DFT results

LDA gives LaIrAl₆ (space group No. 123) a density of states within about 0.4 eV of the Fermi energy of 0.337 states/eV per atom.
r2SCAN predicts that RbWCl₆ (space group No. 166) (remark: doubtful: a missing or small moment may come from starting with too little spin, or none) has a density of states within about 0.4 eV of the Fermi energy of 0.888 states/eV per atom.
PBEsol gives Ta replacing Hf (Ta_Hf) in Hf₂NbC₃ (space group No. 164) (sublattice concentration 1/8) a density of states within about 0.4 eV of the Fermi energy of 0.256 states/eV per atom.
LDA predicts that CrRu5 (space group P-62m) has a density of states within about 0.4 eV of the Fermi energy of 0.934 states/eV per atom.